DFT results

formula; symmetry; case; theory; result
SnZnSe2; R3m, no. 160; -; LDA; formation energy -0.39 eV per atom
gamma-GaSe; R3m; sheet, 1 layer; LDA; energy of cleavage 0.15 J/m2